First-principles data

Task: estimate the rev-vdW-DF2 result for the reaction TaH2(Cp)* → TaH(Cp)* + H* on N-terminated ε-TaN(10-11) (remark: the barrier may be too low, as DFT didn't follow the whole path).
Answer: breaking Ta-H bond distance at the TS 2.63 Å, magnitude of the TS imaginary frequency with the slab atoms held fixed 473 cm⁻¹, net Bader charge of the adsorbate at the transition state 0.05 e and zero-point energy correction to the forward activation energy -0.12 eV